[r2SCAN + transition-state theory] O vacancy in amorphous In–Ga–Zn–O with a cation ratio In:Ga:Zn of 3:1:2, independent structural model 2 with 168 atoms (remark: a learned potential made the glass; not checked against measurements): lg(D_0 / cm² s⁻¹), charge state +2, Arrhenius fit over 100–400 °C = -2.4
[r2SCAN + transition-state theory] a-In-Ga-O (In:Ga = 3:1) containing an H_i defect, independent structural model 2 with 180 atoms (remark: a learned potential made the glass; the activation energy is too high, to judge by measurements): lg(D_0 / cm² s⁻¹), charge state +1, Arrhenius fit over 100–400 °C = -2.7
[HSE06 + transition-state theory with r2SCAN prefactors] interstitial H in amorphous Ga-Zn oxide (Ga:Zn = 2:1), 168-atom sample no. 8 (remark: a learned potential made the glass; the activation energy is too high, to judge by measurements): lg(D_0 / cm² s⁻¹), charge state +1, Arrhenius fit over 100–400 °C = -1.4
[HISS + transition-state theory with r2SCAN prefactors] oxygen vacancy in amorphous Ga–Zn–O (Ga:Zn = 5:1), independent structural model 1 with 174 atoms (remark: a learned potential made the glass; not checked against measurements; corrected for the glass's own relaxation; a lower path may be missing): lg(D_0 / cm² s⁻¹), charge state +2, Arrhenius fit over 100–400 °C = -1.6